compound; case; functional; remark; result
V_O + 2 H near the amorphous SiO₂/amorphous InGaZnO₄ interface, model 2; 1.2 Å from interface 1 on the amorphous InGaZnO₄ side; HSE; "one site in one model; the defect moves or rebonds away from this site; an unsure charge correction; a lower structure may be missing; the passivant doesn't stay bonded at the defect; not checked against measurements"; binding energy (positive if bound) relative to 2 free H atoms (Fermi level at the CBM of amorphous InGaZnO4) 4.86 eV
O-deficient site (V_O) with 2 H added, close to the a-Al₂O₃/a-SiO₂ interface; 1.7 Å from interface 1 on the amorphous SiO₂ side; r²SCAN; "one site in one model; not checked against measurements"; "binding energy (positive if bound) relative to 2 free H atoms (charge +2 before and after) 6.02 eV; binding energy (positive if bound) relative to 2 free H atoms (charge +1 before and after) 3.61 eV; binding energy (positive if bound) relative to 2 free H atoms (charge 0 before and after) 4.04 eV; binding energy (positive if bound) relative to 2 free H atoms (Fermi level at mid-gap of amorphous Al2O3) 5.24 eV; binding energy (positive if bound) relative to 2 free H atoms (Fermi level at the CBM of amorphous Al2O3) 4.04 eV"